compound & symmetry & theory & magnetic moment per atom [Bohr magnetons per atom] \\
\hline
CsC4 & Pmma & r2SCAN+rVV10 & 0.00 \\
Na$_{2}$SrBi$_{3}$ReO$_{13}$ & P$\bar{3}$, No. 147 & vdW-DF-cx & 0.00 \\